DFT results

Crystal; Case; Theory; Remark; Cu 2p3/2 core-level binding energy (CLBE, Fermi-level reference, aligned to one measured peak) [eV]; Cu 2p3/2 binding energy shift relative to the substrate peak [eV]; Cu 2p3/2 core-level shift excluding final-state screening, relative to the same line of the substrate [eV]; Final-state (screening) contribution to the Cu 2p3/2 binding energy shift from the substrate line [eV]
bare Cu(100); "surface Cu atom (bonded to H and 8 Cu; level with the adsorbate-free surface's top heavy atom; one of 6 alike) beside the adsorbed product of the step H2 → H* + H* (H2 dissociates at a bond to H), coverage 0.99 per nm²"; r²SCAN ΔSCF on r²SCAN+rVV10 geometries; the product may have lower forms; 932.59; -0.21; -0.43; 0.22